Calculated properties

According to LDA, the (11-20) surface of Ga2NAs [R3m] (7.3 Å film) has an ionization potential of 5.16 eV.